| compound | symmetry | system | theory | result |
|---|---|---|---|---|
| CsRb2BiF6 | R3 | - | DFT (PBEsol) | lattice parameter a 6.863 angstrom; unit-cell edge length c 17.20 angstrom |
| HfSe3 | P21/m | Na replacing Hf, dopant: Na, 25% | r2SCAN+D3(BJ) | lattice parameter a 5.469 angstrom; lattice parameter b 3.703 angstrom; unit-cell edge length c 9.841 angstrom; mean dopant-site bond length (CN = 8) 2.993 angstrom; ΔV_atom/V_atom 4.921 % |
| Zr6Bi2As | P31m | Hf replacing Zr (11-fold site), site fraction 1/18 | r2SCAN meta-GGA | lattice parameter a 7.747 angstrom; unit-cell edge length c 3.900 angstrom; mean dopant-site bond length (CN = 11) 3.208 angstrom; ΔV_atom/V_atom -0.187 % |
| Sr2Ti2AsSbOF2 | I4mm | Cl replacing O, site fraction 1/4 | r2SCAN meta-GGA | lattice parameter a 4.182 angstrom; unit-cell edge length c 19.82 angstrom; mean dopant-site bond length (CN = 4) 2.365 angstrom; ΔV_atom/V_atom 3.311 % |